Simulation summary

At the DFT-PBEsol level, the orthorhombic AlN2Y(010) surface (Pna21, No. 33) (film thickness 3.5 Å) shows a valence band maximum below the vacuum level of 3.64 eV. At the DFT-PBEsol level, tetragonal KLaO6SnZr (I-4, No. 82) shows a mean atomic volume of 13.4 Å^3/atom.